orthorhombic Cl₇In₂KSn₂ (Imm2) / r2SCAN+rVV10 / K 3p electron count per atom (filled states): 6.0 / band center ε_3p − E_VBM of occupied K states: -13.83 eV / In 5s electron count per atom (filled states): 1.8 / band center ε_5s − E_VBM of occupied In states: -2.96 eV / In 5p electron count per atom (filled states): 0.8 / Sn 5s electron count per atom (filled states): 1.8
monoclinic IrLa₃Zn₃ (C2/m) / r²SCAN / Zn 3d electron count per atom (filled states): 9.9 / EF-referenced center of mass of the occupied Zn 3d partial DOS: -7.27 eV
C6H11NO2 (P21/c) / r2SCAN+rVV10 / C 2p electron count per atom (filled states): 2.8 / band center ε_2p − E_VBM of occupied C states: -4.67 eV / H 1s electron count per atom (filled states): 0.7 / band center ε_1s − E_VBM of occupied H states: -5.39 eV / O 2p electron count per atom (filled states): 4.8 / band center ε_2p − E_VBM of occupied O states: -3.13 eV
cubic Pb₂Cm₂O₇ (Fd3̄m) / r²SCAN / Pb 6s electron count per atom (filled states): 0.9 / band center ε_6s − E_VBM of occupied Pb states: -7.64 eV / Pb 6p electron count per atom (filled states): 0.9 / band center ε_6p − E_VBM of occupied Pb states: -4.11 eV / number of electrons in occupied 6d states per curium atom: 1.1 / center of gravity of occupied Cm 6d states relative to the valence band edge Ev: -3.21 eV
monoclinic Ga₄Sn₂Sr₃ (C2/m) / r²SCAN / Ga 4s electron count per atom (filled states): 1.2 / EF-referenced center of mass of the occupied Ga 4s partial DOS: -6.85 eV / Ga 4p electron count per atom (filled states): 2.6 / EF-referenced center of mass of the occupied Ga 4p partial DOS: -2.65 eV / Sn 5s electron count per atom (filled states): 1.3 / EF-referenced center of mass of the occupied Sn 5s partial DOS: -7.88 eV
maricite sodium nickel orthophosphate (Pnma) / r2SCAN+U / Ni 3d electron count per atom (filled states): 8.2 / band center ε_3d − E_VBM of occupied Ni states: -2.58 eV / P 3p electron count per atom (filled states): 1.1 / band center ε_3p − E_VBM of occupied P states: -5.21 eV / O 2p electron count per atom (filled states): 5.1 / band center ε_2p − E_VBM of occupied O states: -2.96 eV
hexagonal Hg₂SbTl₆ (P6̄2m) / r²SCAN / Hg 5d electron count per atom (filled states): 9.9 / EF-referenced center of mass of the occupied Hg 5d partial DOS: -7.38 eV / Tl 6s electron count per atom (filled states): 1.7 / EF-referenced center of mass of the occupied Tl 6s partial DOS: -5.80 eV / Tl 6p electron count per atom (filled states): 1.5 / EF-referenced center of mass of the occupied Tl 6p partial DOS: -3.30 eV
monoclinic Cu₄Er₃Sn₄ (C2/m) / r²SCAN / Sn 5p electron count per atom (filled states): 3.2 / EF-referenced center of mass of the occupied Sn 5p partial DOS: -2.88 eV
orthorhombic AsAuF₇ (Imma) / r²SCAN / F 2p electron count per atom (filled states): 5.5 / band center ε_2p − E_VBM of occupied F states: -3.66 eV
hexagonal N₃Sc₄Sn (P6₃/mmc) / r²SCAN / Sc 3d electron count per atom (filled states): 1.6 / EF-referenced center of mass of the occupied Sc 3d partial DOS: -3.46 eV / Sn 5s electron count per atom (filled states): 1.5 / EF-referenced center of mass of the occupied Sn 5s partial DOS: -7.62 eV / Sn 5p electron count per atom (filled states): 2.9 / EF-referenced center of mass of the occupied Sn 5p partial DOS: -3.16 eV
Y4PNSe2 (P2/m) / r²SCAN / Y 4d electron count per atom (filled states): 1.8 / EF-referenced center of mass of the occupied Y 4d partial DOS: -3.37 eV / P 3p electron count per atom (filled states): 3.9 / EF-referenced center of mass of the occupied P 3p partial DOS: -3.41 eV / N 2p electron count per atom (filled states): 4.2 / EF-referenced center of mass of the occupied N 2p partial DOS: -3.63 eV
La4SbAs2 (Cmcm) / r2SCAN+rVV10 / La 5d electron count per atom (filled states): 2.1 / La 4f electron count per atom (filled states): 0.1 / EF-referenced center of mass of the occupied La 4f partial DOS: -2.00 eV / Sb 5s electron count per atom (filled states): 1.5 / EF-referenced center of mass of the occupied Sb 5s partial DOS: -9.21 eV / Sb 5p electron count per atom (filled states): 3.8
tetragonal MoPd₆Sn (P4/mmm) / r²SCAN / Sn 5p electron count per atom (filled states): 2.5 / EF-referenced center of mass of the occupied Sn 5p partial DOS: -4.34 eV
orthorhombic Ba₂Bi₃Mg (Pnma) / r2SCAN+rVV10 / Ba 5p electron count per atom (filled states): 6.0 / EF-referenced center of mass of the occupied Ba 5p partial DOS: -13.85 eV / Bi 6s electron count per atom (filled states): 1.8 / EF-referenced center of mass of the occupied Bi 6s partial DOS: -10.43 eV / Bi 6p electron count per atom (filled states): 4.3 / EF-referenced center of mass of the occupied Bi 6p partial DOS: -1.92 eV
triclinic C₅H₄O₂N₄ (P1̄) / r2SCAN+rVV10 / C 2p electron count per atom (filled states): 2.1 / band center ε_2p − E_VBM of occupied C states: -6.14 eV / H 1s electron count per atom (filled states): 0.6 / band center ε_1s − E_VBM of occupied H states: -7.43 eV / O 2p electron count per atom (filled states): 4.6 / band center ε_2p − E_VBM of occupied O states: -3.83 eV
orthorhombic Ag₂F₈SrZr (Pmmm) / r²SCAN / Ag 4d electron count per atom (filled states): 10 / band center ε_4d − E_VBM of occupied Ag states: -0.67 eV / Zr 4d electron count per atom (filled states): 1.4 / band center ε_4d − E_VBM of occupied Zr states: -5.70 eV / F 2p electron count per atom (filled states): 5.6 / band center ε_2p − E_VBM of occupied F states: -4.13 eV